{"compound": "Ga_As substitutional defect near the Al2O3/In0.5Ga0.5As(001) interface (cation-terminated In0.5Ga0.5As face)", "system": "IF 1, upper cation-terminated (001) In0.5Ga0.5As face against Al2O3, depth 8.0 Å in In0.5Ga0.5As, NN: 2 Ga, 2 In", "method": "TASK", "remark": "one site in one model; shallow levels aren't counted", "most stable defect charge state with the Fermi energy at the valence-band maximum of In0.5Ga0.5As [e]": 0.00, "stable defect charge state at EF = EC of In0.5Ga0.5As [e]": -2}
{"compound": "P_In near the interface of pseudomorphic In0.5Ga0.5As on InP(001)", "system": "z = 1.0 Å into InP, with z = 0 at interface 1, site surrounded by 2 As and 2 P nearest neighbours", "method": "HSE06", "remark": "one site in one model; shallow levels aren't counted", "most stable defect charge state with the Fermi energy at the valence-band maximum of In0.5Ga0.5As [e]": 2, "stable defect charge state at EF = EC of In0.5Ga0.5As [e]": 1}